Simulation summary

Within DFT (r2SCAN), the Al1 Ge1 Nd1 O6 Sr1 (100) surface (P42/m) (remark: may be polar) is found to have a γ_surf of 1.7 J/m^2.
Within DFT (r2SCAN), the Na1 O32 W12 Y5 (102) surface (P2/m) (remark: may be polar) is found to have a γ_surf of 1.4 J/m^2.
Within r2SCAN+rVV10, the (100) surface of rock-salt LaS (Fm-3m) is found to have a γ_surf of 0.8 J/m^2.
Within DFT (r2SCAN), the Al1 Ni1 Sc1 (11-20) surface (P-62m) (no spin) is found to have a γ_surf of 1.8 J/m^2.
Within r2SCAN+rVV10, the (110) surface of In4SbAsP2 (I-4) is found to have a γ_surf of 0.7 J/m^2.
Within r2SCAN+rVV10, the ordered RbCdBr0.5Cl2.5 (011) surface (Pmc21) is found to have a γ_surf of 0.3 J/m^2.
the O12 Sc5 Tl3 (12-1) surface (Pm) was studied in DFT (r2SCAN), where its γ_surf equals 1.2 J/m^2.
the Au4 Zn1 (11-1) surface (C2/m) was studied in DFT (r2SCAN), where its γ_surf equals 0.9 J/m^2.
the P1 Zr3 (120) surface (P42/n) was studied in DFT (r2SCAN), where its γ_surf equals 1.9 J/m^2.
Within DFT (r2SCAN), the C5 Ta6 Te1 (0001) surface (P-3m1) is found to have a γ_surf of 0.8 J/m^2.
Within DFT (r2SCAN), the Ba1 Cu1 S2 Se1 Tb1 (011) surface (Cmcm) is found to have a γ_surf of 0.6 J/m^2.
the Cs1 Er1 S2 (10-14) surface (R-3m) was studied in DFT (r2SCAN), where its γ_surf equals 0.3 J/m^2.
Within r2SCAN+rVV10, the Al1 Cd1 Sb1 Te1 (010) surface (Pmn21) is found to have a γ_surf of 0.3 J/m^2.
the monoclinic CoSb2 (001) surface (P21/c) (no spin) was studied in DFT (r2SCAN), where its γ_surf equals 0.9 J/m^2.
The (011) surface of montroydite (HgO) (Pnma) was studied in r2SCAN+rVV10, where its γ_surf equals 0.5 J/m^2.
the Ni3 Si1 (20-21) surface (P63/mmc) (no spin) was studied in DFT (r2SCAN), where its γ_surf equals 2.2 J/m^2.